Relaxed structures from a DFT study of interstitial C near the interface of SiO2 on 4H-SiC(1-100)

They can include metastable forms and reference structures, such as a clean host or a free molecule. Learned potentials proposed many of the starting structures, and made any amorphous part.

A periodic cell (C81H4O69Si112, charge +2), relaxed in r2SCAN:
266
Lattice="12.3112 0 0 0 10.0772 0 -0.1149 0.7693 25.09" pbc="T T T"
Si 7.678 5.207 0.183
C 7.799 7.106 0.214
C 1.542 7.195 0.202
C 4.651 7.231 0.177
H 3.095 10.052 0.167
Si 1.514 5.312 0.311
Si 10.792 5.193 0.352
C 10.783 7.081 0.351
Si 4.633 5.418 0.479
Si 6.148 2.7 1.149
C 6.146 4.597 1.086
C 9.201 4.586 1.126
C 3.093 4.683 1.14
Si 3.077 7.805 1.141
Si 6.236 7.821 1.083
C -0.006 9.714 1.143
C 9.254 9.697 1.149
Si 9.225 2.746 1.212
Si 3.093 2.778 1.161
C 0.033 4.6 1.21
Si 0.015 7.798 1.154
Si 9.261 7.797 1.2
C 3.093 9.665 1.194
C 6.222 9.693 1.154
Si 0.047 2.752 1.258
Si 4.648 0.222 2.034
C 4.606 2.123 2.014
C 10.802 2.116 2.03
Si 1.556 0.229 2.054
Si 7.726 0.224 2.087
Si 10.777 0.22 2.077
C 1.577 2.128 2.052
C 7.689 2.121 2.062
Si 6.172 5.258 2.94
Si 9.227 5.256 2.926
C 0.018 7.159 2.922
C 3.091 7.166 2.912
C 6.192 7.151 2.865
C 9.25 7.15 2.945
Si 0.008 5.261 2.98
Si 3.087 5.285 2.977
Si 4.619 2.737 3.822
Si 7.699 2.735 3.838
Si 10.791 2.744 3.843
C 1.553 4.632 3.841
C 4.626 4.63 3.81
C 7.7 4.624 3.813
C 10.77 4.63 3.82
Si 1.551 7.785 3.835
Si 4.644 7.785 3.801
Si 7.713 7.773 3.829
Si 10.788 7.775 3.84
C 1.544 9.671 3.816
C 4.639 9.67 3.805
C 7.717 9.66 3.838
C 10.787 9.663 3.831
Si 1.555 2.743 3.855
Si 0.011 0.217 4.732
Si 3.092 0.214 4.713
Si 6.17 0.216 4.718
Si 9.251 0.214 4.736
C 0.01 2.116 4.713
C 3.088 2.112 4.706
C 6.159 2.111 4.692
C 9.25 2.112 4.705
Si 1.545 5.262 5.638
Si 4.623 5.257 5.609
Si 7.7 5.258 5.611
Si 10.772 5.259 5.615
C 7.705 7.148 5.591
C 1.546 7.153 5.604
C 4.631 7.152 5.573
C 10.785 7.15 5.602
Si -0.001 2.737 6.505
Si 3.079 2.733 6.495
Si 6.163 2.731 6.476
Si 9.249 2.735 6.504
C -0.006 4.626 6.5
C 3.086 4.623 6.503
C 6.157 4.619 6.469
C 9.242 4.623 6.489
Si 0.003 7.773 6.514
Si 3.092 7.771 6.496
Si 6.169 7.773 6.486
Si 9.245 7.774 6.5
C 0.006 9.66 6.495
C 3.082 9.659 6.479
C 6.167 9.659 6.479
C 9.252 9.662 6.496
C 4.625 2.103 7.333
C 1.531 2.107 7.365
C 7.702 2.106 7.354
C 10.784 2.115 7.4
Si 1.541 10.289 7.389
Si 4.624 10.285 7.368
Si 7.707 10.289 7.379
Si 10.786 10.294 7.406
C 6.172 7.139 8.244
Si 3.083 5.247 8.304
Si 6.152 5.248 8.253
Si -0.018 5.252 8.301
Si 9.24 5.253 8.282
C -0.007 7.144 8.288
C 3.09 7.141 8.271
C 9.243 7.146 8.266
Si 1.517 2.721 9.149
Si 4.623 2.725 9.099
Si 7.695 2.729 9.139
C 7.686 4.615 9.105
C 4.624 9.636 9.126
C 7.709 9.655 9.142
Si 10.781 2.737 9.204
C 1.518 4.61 9.163
C 4.636 4.614 9.176
C 10.758 4.628 9.221
Si 1.543 7.765 9.167
Si 4.649 7.752 9.153
Si 7.704 7.769 9.157
Si 10.761 7.771 9.194
C 1.532 9.652 9.159
C 10.786 9.661 9.175
C 3.083 2.067 9.926
C 6.139 2.088 9.967
C 9.226 2.1 10.03
Si 3.088 10.246 10.026
Si 6.157 10.282 10.006
C 0.012 2.12 10.118
Si 0.005 10.293 10.095
Si 9.242 10.293 10.052
Si 7.671 5.25 10.862
Si 1.507 5.252 10.943
C 1.545 7.143 10.938
C 4.686 7.127 10.931
C 7.705 7.148 10.931
Si 4.672 5.234 11.001
Si 10.744 5.276 11.042
C 10.739 7.168 10.994
Si 3.061 2.713 11.633
Si 6.09 2.686 11.731
Si 9.234 2.697 11.813
C 3.058 4.601 11.763
C 9.143 4.575 11.793
Si 3.135 7.711 11.79
Si -0.004 7.783 11.815
Si 6.195 7.812 11.829
C 3.096 9.582 11.808
C 6.16 9.686 11.767
C 9.239 9.705 11.83
Si 0.006 2.77 11.949
C 6.23 4.56 11.867
Si 9.199 7.83 11.872
C 0.004 9.643 11.88
C -0.025 4.668 11.954
C 4.538 2.1 12.614
C 7.627 2.119 12.642
C 1.63 2.061 12.658
C 10.757 2.091 12.732
Si 1.585 10.235 12.704
Si 4.616 10.286 12.67
Si 7.671 10.331 12.683
Si 10.776 10.293 12.786
O 8.715 4.944 13.168
O 3.31 6.934 13.24
O -0.041 7.133 13.317
O 6.398 7.48 13.449
Si 7.17 4.446 13.54
Si 3.011 5.345 13.477
O 8.993 7.554 13.495
Si 0.101 5.54 13.648
H 10.687 2.475 13.761
O 7.326 2.832 13.895
O 2.132 2.537 13.957
H 4.654 9.819 14.071
Si 3.774 2.776 14.154
O 1.582 5.265 14.218
O 1.715 9.728 14.237
O 7.629 9.703 14.191
Si 7.671 8.072 14.323
O 10.794 9.76 14.332
O 4.012 4.403 14.358
O 6.632 5.097 14.879
O 11.403 5.176 14.855
O 4.165 2.06 15.523
O 2.77 7.731 15.736
Si 1.733 8.985 15.671
O 7.659 7.755 15.906
O 0.215 8.466 15.944
Si 11.17 9.361 15.859
O 11.036 3.091 16.357
Si 11.322 4.686 16.392
Si 6.058 5.136 16.385
O 5.046 6.4 16.434
O 9.94 8.673 16.628
O 11.556 0.602 16.683
Si 3.958 7.504 16.823
O 2.242 10.069 16.784
Si 4.142 2.798 16.965
O 5.399 3.788 16.993
O 10.08 5.383 17.14
O 4.595 8.994 17.123
O 2.852 3.751 17.183
O 0.401 4.902 17.241
Si 8.478 8.312 17.222
O 7.359 5.244 17.29
Si 11.579 1.998 17.411
Si 3.554 10.11 17.749
O 0.755 2.399 17.918
Si 1.448 3.866 17.949
O 7.684 9.588 17.902
O 4.151 1.525 17.975
Si 8.736 5.499 18.029
O 3.225 7.049 18.207
O 8.64 7.116 18.347
O 10.659 1.988 18.743
O 8.776 4.334 19.192
O 3.155 9.535 19.221
Si 7.866 10.176 19.425
O 1.765 4.277 19.505
Si 3.259 7.948 19.549
O 9.433 9.744 19.617
O 7.646 1.753 19.687
O 4.692 7.662 20.249
Si 10.958 2.041 20.327
Si 8.347 3.182 20.28
O 1.972 7.533 20.417
O 11.572 8.081 20.385
O 6.876 9.278 20.41
O 12.013 3.182 20.658
Si 10.559 9.33 20.692
Si 0.879 4.22 20.847
O 11.451 10.677 20.899
Si 6.048 8.02 21.042
O 9.611 2.535 21.061
Si 0.526 7.3 21.069
O 0.294 5.696 21.171
O 6.909 6.649 21.229
O 7.685 4.15 21.469
O 9.607 9.017 21.958
O 1.666 3.545 22.158
C 4.431 4.953 22.158
Si 7.784 5.632 22.152
O 9.219 6.429 22.368
O 0.63 7.887 22.573
O 5.531 8.295 22.558
Si 9.347 7.91 23.061
O 2.992 8.947 23.096
O 4.346 5.38 23.206
Si 1.457 8.783 23.596
Si 4.527 8.947 23.598
O 0.856 10.328 23.624
Si 1.541 3.67 23.739
O 7.298 5.493 23.726
O 5.016 10.504 23.735
O 7.699 0.953 23.847
O 10.589 1.02 23.872
O 7.988 8.278 23.916
O 1.32 5.251 23.986
H 10.764 5.524 24.038
O 10.638 8.179 24.028
Si 12.08 1.047 24.501
Si 6.221 1.147 24.543
Si 9.124 1.269 24.578
O 0.219 2.796 24.565
O 2.793 3.145 24.63
O 5.982 2.759 24.746
O 9.127 2.891 24.795

A periodic cell (C81H4O69Si112, charge -2), relaxed in r2SCAN:
266
Lattice="12.3112 0 0 0 10.0772 0 -0.1149 0.7693 25.09" pbc="T T T"
Si 7.632 5.203 0.213
Si 4.554 5.254 0.173
C 7.758 7.094 0.245
C 1.5 7.171 0.245
C 4.618 7.163 0.152
H 3.048 10.027 0.181
Si 1.472 5.28 0.325
Si 10.713 5.13 0.354
C 10.735 7.022 0.357
Si 6.077 2.683 1.126
Si 3.019 2.772 1.147
C 6.069 4.565 1.08
Si 3.072 7.752 1.132
Si 6.165 7.751 1.083
Si 12.284 2.642 1.18
C 9.153 4.538 1.184
C 12.284 4.529 1.172
C 3.03 4.666 1.185
Si 12.278 7.747 1.177
Si 9.221 7.755 1.211
C 3.048 9.622 1.203
C 6.159 9.617 1.192
C 9.204 9.642 1.202
C 12.238 9.624 1.204
Si 9.188 2.7 1.253
Si 1.501 0.186 2.049
Si 4.593 0.203 2.037
C 1.517 2.078 2.05
C 4.533 2.1 2.045
Si 7.663 0.175 2.094
Si 10.729 0.183 2.113
C 7.62 2.066 2.051
C 10.747 2.074 2.109
Si 6.108 5.189 2.888
Si 9.186 5.193 2.943
C 3.066 7.128 2.919
C 6.156 7.093 2.873
C 12.292 7.09 2.939
Si 3.049 5.238 2.951
Si 12.278 5.187 2.955
C 9.22 7.096 2.959
Si 1.506 2.701 3.831
Si 4.56 2.708 3.815
Si 7.641 2.701 3.819
C 1.511 4.588 3.847
C 4.577 4.594 3.825
C 7.642 4.584 3.821
C 10.736 4.585 3.845
Si 1.523 7.739 3.82
Si 4.615 7.742 3.788
Si 7.674 7.724 3.815
Si 10.756 7.724 3.841
C 1.504 9.627 3.829
C 4.596 9.631 3.816
Si 10.74 2.703 3.856
C 7.671 9.615 3.854
C 10.743 9.613 3.866
Si 3.051 0.178 4.707
Si 6.125 0.183 4.712
Si 9.205 0.177 4.738
Si 12.283 0.181 4.731
C 3.032 2.073 4.724
C 6.106 2.074 4.704
C 9.188 2.074 4.728
C 12.277 2.076 4.737
Si 1.513 5.22 5.618
Si 4.595 5.224 5.587
Si 7.668 5.219 5.588
Si 10.748 5.221 5.608
C 1.527 7.114 5.607
C 4.613 7.118 5.579
C 7.685 7.11 5.595
C 10.765 7.11 5.617
Si 3.038 2.702 6.486
Si 6.123 2.701 6.467
Si 9.203 2.704 6.499
Si 12.275 2.704 6.501
C 3.059 4.591 6.506
C 6.127 4.587 6.476
C 9.211 4.591 6.496
C 12.279 4.592 6.516
Si -0.013 7.738 6.503
Si 3.072 7.739 6.48
Si 6.15 7.741 6.472
Si 9.222 7.74 6.489
C -0.021 9.625 6.506
C 3.055 9.625 6.487
C 6.139 9.627 6.487
C 9.22 9.627 6.509
C 4.586 2.074 7.341
C 1.493 2.075 7.378
C 7.658 2.076 7.369
C 10.744 2.085 7.409
Si 1.516 10.257 7.377
Si 4.596 10.257 7.355
Si 7.678 10.26 7.373
Si 10.755 10.265 7.394
Si 6.137 5.221 8.238
C 6.164 7.112 8.247
Si -0.034 5.222 8.29
Si 3.069 5.219 8.284
Si 9.223 5.223 8.268
C -0.016 7.114 8.293
C 3.082 7.113 8.272
C 9.231 7.117 8.271
Si 1.491 2.699 9.135
Si 4.598 2.706 9.086
Si 7.666 2.709 9.128
C 7.67 4.594 9.113
Si 1.533 7.743 9.149
Si 4.642 7.731 9.138
Si 7.693 7.748 9.147
C 4.61 9.614 9.128
Si 10.752 2.715 9.189
C 1.508 4.587 9.16
C 4.623 4.593 9.177
C 10.741 4.604 9.225
Si 10.751 7.748 9.179
C 1.516 9.627 9.16
C 7.692 9.632 9.15
C 10.767 9.636 9.178
C 3.057 2.047 9.927
C 6.111 2.07 9.975
C 9.196 2.082 10.036
Si 3.073 10.229 10.006
Si 6.142 10.263 9.998
Si 9.225 10.276 10.043
C -0.014 2.096 10.117
Si -0.011 10.27 10.076
Si 1.508 5.237 10.913
Si 7.666 5.237 10.852
C 1.543 7.127 10.936
C 4.686 7.114 10.93
C 7.703 7.135 10.939
Si 4.668 5.221 10.979
Si 10.736 5.259 11.02
C 10.735 7.151 10.994
Si 3.048 2.703 11.616
Si 6.077 2.678 11.721
Si 9.217 2.689 11.802
C 3.056 4.59 11.754
C 9.137 4.566 11.795
Si 3.134 7.701 11.773
Si -0.008 7.766 11.803
Si 6.194 7.804 11.825
C 3.095 9.571 11.796
C 6.155 9.677 11.772
C 9.238 9.695 11.837
Si -0.005 2.755 11.923
C -0.019 4.648 11.92
C 6.223 4.552 11.873
Si 9.2 7.819 11.866
C -0.003 9.628 11.873
C 4.525 2.091 12.606
C 7.613 2.119 12.646
C 1.621 2.054 12.65
C 10.746 2.088 12.72
Si 1.581 10.229 12.662
Si 4.608 10.277 12.656
Si 7.666 10.331 12.672
Si 10.778 10.293 12.771
O 8.709 4.941 13.173
O 3.311 6.933 13.235
O -0.048 7.103 13.311
Si 3.016 5.342 13.449
Si 7.161 4.451 13.534
O 6.408 7.489 13.46
O 9.004 7.559 13.504
Si 0.117 5.501 13.585
H 10.68 2.471 13.748
O 7.313 2.838 13.905
O 2.127 2.517 13.961
Si 3.77 2.779 14.13
H 4.643 9.825 14.066
O 1.59 5.26 14.198
O 1.716 9.718 14.194
O 7.637 9.716 14.192
O 4.017 4.407 14.34
Si 7.684 8.086 14.322
O 10.839 9.821 14.344
O 11.414 5.033 14.745
O 6.648 5.127 14.882
O 4.194 2.102 15.513
Si 1.765 9.02 15.636
O 2.812 7.776 15.724
O 7.682 7.796 15.915
Si 11.209 9.427 15.868
O 0.25 8.524 15.96
Si 11.332 4.703 16.319
Si 6.101 5.191 16.397
O 10.988 3.13 16.486
O 5.072 6.448 16.483
O 9.976 8.714 16.594
O 11.556 0.653 16.74
O 2.274 10.154 16.689
Si 3.973 7.561 16.845
Si 4.177 2.879 16.932
O 10.106 5.55 16.915
O 5.471 3.819 16.983
O 2.943 3.912 17.105
O 0.428 4.968 17.121
O 4.594 9.064 17.139
Si 8.53 8.36 17.215
O 7.402 5.305 17.302
Si 11.7 2.051 17.46
O 0.932 2.468 17.701
Si 3.535 10.197 17.713
Si 1.512 3.976 17.838
Si 8.843 5.561 17.929
O 7.774 9.642 17.906
O 4.132 1.613 17.954
O 3.181 7.136 18.2
O 8.73 7.157 18.316
O 11.043 2.085 18.921
O 9.087 4.318 18.953
O 3.025 9.646 19.15
O 1.766 4.378 19.38
Si 7.984 10.247 19.432
Si 3.215 8.073 19.531
O 7.892 1.836 19.612
O 9.54 9.8 19.625
Si 8.583 3.284 20.14
O 4.708 7.912 20.096
O 1.974 7.633 20.432
O 11.59 8.161 20.411
O 6.908 9.448 20.397
Si 11.248 2.161 20.528
Si 10.588 9.402 20.792
Si 1.166 4.355 20.887
O 6.92 6.797 20.927
O 9.856 2.807 21.033
O 0.164 3.09 20.998
Si 6.045 8.152 20.967
O 11.49 0.653 21.065
O 7.737 4.313 21.061
O 0.333 5.742 21.079
Si 0.529 7.354 21.101
O 2.393 4.141 21.95
Si 7.749 5.746 21.883
O 9.579 9.093 21.999
O 9.178 6.564 22.136
O 5.477 8.266 22.471
O 0.598 7.903 22.598
Si 9.298 7.915 23.057
O 2.943 8.911 23.101
Si 2.711 4.494 23.51
C 7.319 5.287 23.609
Si 4.491 8.853 23.6
Si 1.418 8.779 23.665
O 0.787 10.298 23.699
O 5.003 10.401 23.706
O 7.24 4.031 23.824
O 4.065 5.394 23.752
O 10.504 0.825 23.901
O 7.637 0.956 23.923
O 1.429 5.42 23.904
O 7.937 8.25 23.915
H 10.612 5.483 24.029
O 10.597 8.088 24.02
Si 11.986 1.022 24.582
Si 6.135 1.065 24.59
Si 9.09 1.2 24.635
O 2.806 3.249 24.583
O -0.094 2.64 24.785
O 5.666 2.585 24.838
O 9.23 2.797 24.868

A periodic cell (C81H4O69Si112, charge -2), relaxed in r2SCAN:
266
Lattice="12.3112 0 0 0 10.0772 0 -0.1149 0.7693 25.09" pbc="T T T"
Si 7.685 5.083 0.118
Si 4.557 5.24 0.15
C 7.781 7.019 0.23
C 4.594 7.127 0.213
H 3.053 9.969 0.171
Si 1.484 5.264 0.327
C 1.499 7.152 0.257
Si 10.742 5.107 0.355
C 10.755 7.001 0.359
C 6.103 4.535 1.027
Si 6.169 7.713 1.031
Si 3.028 2.75 1.123
Si 6.105 2.656 1.107
Si 3.075 7.718 1.135
C 6.175 9.607 1.137
Si 12.299 2.625 1.174
Si 9.203 2.677 1.24
C 9.182 4.513 1.192
C 12.304 4.509 1.19
C 3.044 4.635 1.187
Si 9.221 7.711 1.198
Si 12.287 7.726 1.179
C 3.051 9.592 1.204
C 9.2 9.613 1.191
C 12.242 9.606 1.207
Si 1.509 0.163 2.039
Si 4.61 0.166 2.001
C 1.533 2.055 2.046
C 4.56 2.068 2.001
Si 7.665 0.152 2.07
Si 10.728 0.154 2.099
C 10.757 2.048 2.1
C 7.639 2.05 2.062
Si 6.13 5.186 2.845
Si 3.058 5.22 2.939
Si 9.202 5.184 2.931
C 3.061 7.108 2.937
C 6.165 7.085 2.863
Si 12.291 5.175 2.954
C 9.233 7.08 2.97
C 12.296 7.076 2.954
Si 1.523 2.682 3.818
Si 4.582 2.684 3.784
Si 7.658 2.681 3.815
Si 10.754 2.68 3.844
C 4.601 4.574 3.802
C 7.654 4.567 3.81
C 10.746 4.566 3.846
Si 1.525 7.721 3.825
Si 4.619 7.722 3.775
Si 7.677 7.707 3.804
Si 10.761 7.708 3.842
C 1.51 9.61 3.829
C 4.607 9.613 3.801
C 7.675 9.598 3.844
C 1.522 4.571 3.851
C 10.747 9.596 3.865
Si -0.021 0.163 4.721
Si 3.062 0.16 4.689
Si 6.133 0.163 4.696
Si 9.209 0.159 4.726
C -0.018 2.06 4.726
C 3.056 2.058 4.704
C 6.12 2.057 4.693
C 9.205 2.057 4.724
Si 1.515 5.207 5.615
Si 4.6 5.208 5.572
Si 7.665 5.206 5.58
Si 10.749 5.207 5.605
C 1.519 7.102 5.619
C 4.608 7.104 5.578
C 7.678 7.099 5.597
C 10.758 7.098 5.626
Si -0.026 2.692 6.487
Si 3.052 2.689 6.467
Si 6.131 2.688 6.452
Si 9.212 2.69 6.488
C 3.063 4.58 6.499
C 6.127 4.575 6.471
C 9.21 4.58 6.492
C 12.279 4.581 6.513
Si -0.022 7.727 6.506
Si 3.069 7.726 6.478
Si 6.144 7.728 6.469
Si 9.215 7.728 6.49
C -0.022 9.615 6.504
C 3.057 9.615 6.48
C 6.139 9.617 6.481
C 9.218 9.616 6.507
C 4.596 2.065 7.333
Si 4.598 10.247 7.349
C 1.506 2.068 7.366
C 7.668 2.067 7.36
C 10.755 2.076 7.403
Si 1.517 10.25 7.371
Si 7.677 10.25 7.368
Si 10.756 10.254 7.391
Si 6.128 5.215 8.232
C 6.152 7.108 8.249
Si 3.062 5.215 8.28
Si 9.213 5.22 8.264
Si 12.269 5.218 8.286
C -0.03 7.11 8.299
C 3.07 7.109 8.275
C 9.217 7.113 8.276
Si 1.495 2.692 9.128
Si 4.6 2.699 9.08
Si 7.667 2.702 9.122
C 7.66 4.59 9.107
Si 4.63 7.726 9.142
C 4.604 9.611 9.123
C 7.686 9.628 9.149
Si 10.756 2.709 9.186
C 1.497 4.583 9.159
C 4.615 4.588 9.174
C 10.732 4.6 9.22
Si 1.521 7.738 9.154
Si 7.681 7.743 9.153
Si 10.737 7.743 9.187
C 1.51 9.625 9.157
C 10.761 9.633 9.177
C 3.059 2.045 9.92
C 6.114 2.068 9.967
C 9.199 2.078 10.027
Si 3.069 10.225 10.004
Si 6.135 10.261 9.995
Si 9.222 10.271 10.045
C -0.009 2.096 10.112
Si -0.017 10.268 10.078
Si 1.488 5.237 10.922
Si 7.65 5.236 10.851
C 1.525 7.128 10.937
C 4.67 7.114 10.935
C 7.686 7.135 10.944
Si 4.652 5.221 10.984
Si 10.722 5.259 11.024
C 10.717 7.152 11.002
Si 3.043 2.705 11.613
Si 6.072 2.682 11.717
C 3.037 4.592 11.75
Si 9.212 2.692 11.795
C 9.123 4.567 11.784
Si 3.115 7.701 11.777
Si -0.024 7.768 11.812
Si 6.18 7.805 11.835
C 3.082 9.572 11.791
C 6.143 9.679 11.766
C 9.228 9.698 11.839
Si -0.01 2.762 11.926
C 6.21 4.554 11.869
C -0.043 4.656 11.938
Si 9.181 7.821 11.882
C -0.015 9.631 11.875
C 1.617 2.058 12.646
C 4.521 2.095 12.596
C 7.608 2.124 12.635
C 10.739 2.097 12.713
Si 1.571 10.232 12.67
Si 4.596 10.281 12.655
Si 7.655 10.336 12.669
Si 10.771 10.303 12.785
O 8.699 4.949 13.157
O 3.281 6.932 13.234
O 12.248 7.116 13.319
Si 7.155 4.457 13.542
Si 2.987 5.342 13.455
O 6.388 7.504 13.466
O 8.977 7.574 13.516
Si 0.076 5.517 13.63
H 10.672 2.48 13.741
O 7.312 2.84 13.892
O 2.13 2.522 13.951
Si 3.773 2.784 14.13
H 4.627 9.826 14.06
O 1.561 5.25 14.202
O 1.718 9.735 14.196
O 7.615 9.736 14.185
O 4.009 4.414 14.321
Si 7.658 8.107 14.345
O 10.85 9.868 14.359
O 11.367 5.121 14.814
O 6.655 5.132 14.888
O 4.223 2.115 15.501
O 2.8 7.801 15.723
Si 1.769 9.055 15.656
O 7.64 7.851 15.934
Si 11.194 9.455 15.896
O 0.25 8.58 15.971
Si 11.284 4.724 16.389
Si 6.102 5.228 16.41
O 5.063 6.476 16.431
O 10.979 3.133 16.452
O 9.968 8.668 16.535
O 2.288 10.193 16.692
O 11.464 0.658 16.825
Si 3.978 7.59 16.837
Si 4.177 2.897 16.927
O 5.451 3.86 16.977
O 2.904 3.886 17.06
O 0.407 4.965 17.147
O 10.074 5.498 17.096
O 4.604 9.097 17.089
Si 8.522 8.426 17.223
O 7.392 5.359 17.314
Si 11.639 2.083 17.498
O 0.887 2.459 17.719
Si 3.561 10.218 17.714
Si 1.495 3.958 17.84
O 4.152 1.638 17.945
O 7.867 9.776 17.869
Si 8.77 5.624 18.079
O 3.209 7.167 18.197
O 8.696 7.245 18.334
O 10.967 2.232 18.944
O 3.079 9.664 19.148
O 8.889 4.467 19.201
O 1.799 4.359 19.368
Si 8.042 10.324 19.445
Si 3.343 8.097 19.541
O 9.612 9.878 19.616
O 7.885 1.897 19.732
O 4.868 7.964 19.972
O 7.02 9.426 20.325
Si 8.448 3.383 20.381
O 11.728 8.28 20.371
O 2.116 7.668 20.478
Si 11.183 2.269 20.558
O 7.089 6.659 20.756
Si 10.665 9.47 20.773
Si 1.171 4.4 20.866
Si 6.238 8.046 20.895
O 0.114 3.194 21.001
O 0.395 5.82 21.016
O 11.498 0.763 21.071
O 9.816 2.894 21.138
Si 0.634 7.426 21.073
O 7.579 4.255 21.428
O 2.382 4.14 21.941
O 9.701 9.074 21.988
Si 7.508 5.798 22.227
O 9.026 6.575 22.352
O 0.657 7.911 22.593
C 5.755 7.909 22.611
O 6.272 6.655 23.091
Si 9.353 7.955 23.084
O 2.981 8.96 23.182
Si 2.692 4.465 23.501
Si 4.582 8.769 23.59
Si 1.461 8.785 23.67
O 0.794 10.295 23.71
O 4.991 10.413 23.661
O 7.664 0.935 23.847
O 7.764 5.068 23.815
O 4.036 5.346 23.77
O 10.509 0.825 23.909
O 1.408 5.379 23.921
H 10.659 5.441 24.039
O 10.697 8.063 24.027
O 8.122 8.425 24.064
Si 6.161 1.052 24.503
Si 11.992 1.007 24.578
Si 9.08 1.171 24.609
O 2.803 3.208 24.572
O 5.914 2.66 24.742
O -0.093 2.628 24.788
O 9.152 2.781 24.854
